Calculations on InGa3AlP2As3 (Cm) with PBE0 (remark: doubtful: it includes the strain energy of another functional's geometry) yield an energy of mixing ΔE$_{mix}$ (reference states: In$_4$AlP$_2$As$_3$ and Ga$_4$AlP$_2$As$_3$, both in space group Cm) of 6.730 meV per atom.